Calculated properties

formula  case  theory  remark  result
hydroxylated (-111) surface of monoclinic HfO<sub>2</sub> with 2.3 terminal and 2.3 bridging OH groups per nm²  F atom (bonded to Hf of the surface) of reacted CF2 (split into CHF (with H from the slab, on O) and F (on Hf)), at a coverage of 0.76/nm²  r2SCAN on r2SCAN+rVV10 geometries  other products may be lower  Bader atomic charge q(F) in the electronic ground state -0.72 e; net Bader charge of the core-ionized fluorine atom, core-hole charge included 0.01 e; ΔN<sub>Bader</sub> of the adsorbate (core-hole state minus ground state, overestimates charge transfer) 0.27
OH-terminated α-cristobalite SiO<sub>2</sub>(101) bearing 4.9 single Si–OH groups per square nanometer  F atom (in C2H5F4W; bonded to W) of the adsorbed product of the step O-WF5* + BEt3 → O-WEtF4* + BEt2F (earlier: WF6 binds at O-H and loses F as HF), at a coverage of 0.61/nm²  r2SCAN on r2SCAN+rVV10 geometries  the product may have lower forms  Bader atomic charge q(F) in the electronic ground state -0.59 e
amorphous Al2O3 with 7.2 OH per nm²  F atom (bonded to C; one of 6 alike) of intact adsorbed hexafluoroacetylacetone (enol), coverage 0.90 per nm²  r2SCAN on r2SCAN+rVV10 geometries  one small patch, and a learned potential made the glass; the surface is metastable, as it has a lower form  Bader atomic charge q(F) in the electronic ground state -0.66 e; net Bader charge of the core-ionized fluorine atom, core-hole charge included 0.07 e; ΔN<sub>Bader</sub> of the adsorbate (core-hole state minus ground state, overestimates charge transfer) 0.10; peak-to-peak variation of the initial-state fluorine 1s shift among like atoms 0.38 eV